ordered Sr<sub>0.5</sub>Ca<sub>0.5</sub>SnTeS (P2/m)
functional: PET-OMat-S (machine-learned potential)
volume: 30.7 Å³/atom

SnTe<sub>2</sub> (Fdd2)
functional: DFT-LDA
volume: 39.2 Å³/atom

VWO<sub>2</sub> (R-3m)
functional: r2SCAN meta-GGA
volume: 10.6 Å³/atom

ScTaO4 (C2/c), -1.2% biaxial strain in the (001) plane
functional: PET-OMat-S+D3(BJ) (machine-learned potential)
volume: 11.0 Å³/atom